Calculated properties

- FeRhO3 in R3c: r²SCAN+U density 6.61 g/cm³